Within r2SCAN meta-GGA, a (1 1 0)-oriented Ti$_2$GeSi$_3$ surface (C222$_1$, No. 20) (terminated by 2 Si over 2 Ti) is found to have a work function of 4.33 eV.